Simulation summary

We ran r2SCAN on WNiIr2 [I4/mmm] and found that its reflectance (450 nm) is 59 %, its reflectance (550 nm) is 54 %, its reflectance (633 nm) is 56 % and its reflectance (650 nm) is 56 %.

When tetragonal La4Cu3O4S4 [I-42m] is calculated with r2SCAN, the reflectance (450 nm) is 21 %, the reflectance (550 nm) is 18 %, the reflectance (633 nm) is 16 % and the reflectance (650 nm) is 17 %.

We ran r2SCAN on Ba2Pd4GaSn3 [P-4m2] and found that its reflectance (450 nm) is 38 %, its reflectance (550 nm) is 65 %, its reflectance (633 nm) is 69 % and its reflectance (650 nm) is 70 %.

When trigonal Zr2Rh3Au [P-3m1] is calculated with r2SCAN, the reflectance (450 nm) is 48 %, the reflectance (550 nm) is 55 %, the reflectance (633 nm) is 54 % and the reflectance (650 nm) is 54 %.

We ran r2SCAN on hexagonal CaNiZn [P63/mmc] and found that its reflectance (450 nm) is 59 %, its reflectance (550 nm) is 60 %, its reflectance (633 nm) is 61 % and its reflectance (650 nm) is 61 %.

When tetragonal Ti4WGa3 [I4/mmm] is calculated with r2SCAN, the reflectance (450 nm) is 54 %, the reflectance (550 nm) is 53 %, the reflectance (633 nm) is 56 % and the reflectance (650 nm) is 56 %.

When tetragonal ZrRu3Ga2 [P4/mmm] is calculated with r2SCAN, the reflectance (450 nm) is 49 %, the reflectance (550 nm) is 44 %, the reflectance (633 nm) is 44 % and the reflectance (650 nm) is 44 %.

When monoclinic SrCuSi2 [P21/m] is calculated with r2SCAN, the reflectance (450 nm) is 46 %, the reflectance (550 nm) is 44 %, the reflectance (633 nm) is 45 % and the reflectance (650 nm) is 45 %.

We ran r2SCAN+rVV10 on La4GaSe3 [Pm-3m] and found that its reflectance (450 nm) is 26 %, its reflectance (550 nm) is 33 %, its reflectance (633 nm) is 39 % and its reflectance (650 nm) is 39 %.

We ran r2SCAN on Ti4PTe5 [C2/m] and found that its reflectance (450 nm) is 40 %, its reflectance (550 nm) is 37 %, its reflectance (633 nm) is 42 % and its reflectance (650 nm) is 44 %.

We ran r2SCAN+rVV10 on BaLaS2 [P63/mmc] and found that its reflectance (450 nm) is 9 %, its reflectance (550 nm) is 10 %, its reflectance (633 nm) is 9 % and its reflectance (650 nm) is 7 %.

We ran r2SCAN on orthorhombic LaPd6Pt6 [Immm] and found that its reflectance (450 nm) is 58 %, its reflectance (550 nm) is 61 %, its reflectance (633 nm) is 64 % and its reflectance (650 nm) is 65 %.

When tetragonal Y4CBi2 [I4/mmm] is calculated with r2SCAN+rVV10, the reflectance (450 nm) is 39 %, the reflectance (550 nm) is 32 %, the reflectance (633 nm) is 26 % and the reflectance (650 nm) is 25 %.

When orthorhombic LaNi4In [Cmmm] is calculated with r2SCAN, the reflectance (450 nm) is 52 %, the reflectance (550 nm) is 60 %, the reflectance (633 nm) is 64 % and the reflectance (650 nm) is 64 %.

We ran r2SCAN on Mo3AuN [Pm-3m] and found that its reflectance (450 nm) is 56 %, its reflectance (550 nm) is 62 %, its reflectance (633 nm) is 62 % and its reflectance (650 nm) is 63 %.

When tetragonal SrPdPtSi2 [I-4m2] is calculated with r2SCAN, the reflectance (450 nm) is 28 %, the reflectance (550 nm) is 54 %, the reflectance (633 nm) is 62 % and the reflectance (650 nm) is 61 %.

We ran r2SCAN on tetragonal Cu2PdGeSe4 [I-42m] and found that its reflectance (450 nm) is 19 %, its reflectance (550 nm) is 22 %, its reflectance (633 nm) is 33 % and its reflectance (650 nm) is 34 %.

When trigonal IrPd2Sb6 [P-31m] is calculated with r2SCAN, the reflectance (450 nm) is 62 %, the reflectance (550 nm) is 62 %, the reflectance (633 nm) is 60 % and the reflectance (650 nm) is 59 %.

We ran r2SCAN on tetragonal YRu2Ga2 [I4/mmm] and found that its reflectance (450 nm) is 56 %, its reflectance (550 nm) is 59 %, its reflectance (633 nm) is 58 % and its reflectance (650 nm) is 58 %.

When tetragonal Ca2Rh5B2Bi [P4/mbm] is calculated with r2SCAN, the reflectance (450 nm) is 43 %, the reflectance (550 nm) is 51 %, the reflectance (633 nm) is 53 % and the reflectance (650 nm) is 53 %.

We ran r2SCAN on orthorhombic YNi4Si [Cmmm] and found that its reflectance (450 nm) is 53 %, its reflectance (550 nm) is 60 %, its reflectance (633 nm) is 63 % and its reflectance (650 nm) is 64 %.

We ran r2SCAN on tetragonal CaMg4Ge2 [P42/mnm] and found that its reflectance (450 nm) is 57 %, its reflectance (550 nm) is 61 %, its reflectance (633 nm) is 56 % and its reflectance (650 nm) is 55 %.

When hexagonal CaPdAs [P-6m2] is calculated with r2SCAN, the reflectance (450 nm) is 41 %, the reflectance (550 nm) is 35 %, the reflectance (633 nm) is 32 % and the reflectance (650 nm) is 30 %.

We ran r2SCAN on orthorhombic Hf2ZnB2 [Cmmm] and found that its reflectance (450 nm) is 45 %, its reflectance (550 nm) is 45 %, its reflectance (633 nm) is 44 % and its reflectance (650 nm) is 44 %.

When tetragonal ScPtCu2 [I4/mmm] is calculated with r2SCAN, the reflectance (450 nm) is 52 %, the reflectance (550 nm) is 48 %, the reflectance (633 nm) is 44 % and the reflectance (650 nm) is 44 %.

We ran r2SCAN on hexagonal Ca3Mg2Au3 [P63/mcm] and found that its reflectance (450 nm) is 68 %, its reflectance (550 nm) is 68 %, its reflectance (633 nm) is 68 % and its reflectance (650 nm) is 68 %.

We ran r2SCAN on tetragonal CaCuAu3 [I4mm] and found that its reflectance (450 nm) is 50 %, its reflectance (550 nm) is 55 %, its reflectance (633 nm) is 59 % and its reflectance (650 nm) is 58 %.

When orthorhombic YHf2N3 [Immm] is calculated with r2SCAN, the reflectance (450 nm) is 42 %, the reflectance (550 nm) is 88 %, the reflectance (633 nm) is 92 % and the reflectance (650 nm) is 93 %.

When tetragonal Hf2RhZn [P4/mmm] is calculated with r2SCAN, the reflectance (450 nm) is 49 %, the reflectance (550 nm) is 55 %, the reflectance (633 nm) is 53 % and the reflectance (650 nm) is 53 %.

When cubic TiPdPtGa [F-43m] is calculated with r2SCAN, the reflectance (450 nm) is 36 %, the reflectance (550 nm) is 48 %, the reflectance (633 nm) is 47 % and the reflectance (650 nm) is 45 %.

We ran r2SCAN on tetragonal CaY4Zn5 [P4/mmm] and found that its reflectance (450 nm) is 48 %, its reflectance (550 nm) is 50 %, its reflectance (633 nm) is 50 % and its reflectance (650 nm) is 50 %.

When Nb4SnGeC2 [P-6m2] is calculated with r2SCAN, the reflectance (450 nm) is 48 %, the reflectance (550 nm) is 50 %, the reflectance (633 nm) is 49 % and the reflectance (650 nm) is 49 %.